Simulation summary

the gas-phase dissociation MoO(acac)2 → Mo(acac)2 + O, acac: acetylacetonato
functional: ωB97M-V//ωB97X-D3(BJ)
remark: not checked against measurements
bond dissociation energy at 0 K: 6.09 eV

WC (P-6m2), dissolved Mg, rich limits set by the pure elements or spontaneous vacancies, ignoring other compounds
functional: PBEsol on r2SCAN geometries
remark: the same calculation in r2SCAN missed its lab check; may not be converged with the cell's size; this route is in doubt
equilibrium activation energy of diffusion by W vacancies, from its most stable site (W-rich): 9.54 eV
equilibrium activation energy of diffusion by W vacancies, from its most stable site (C-rich): 9.05 eV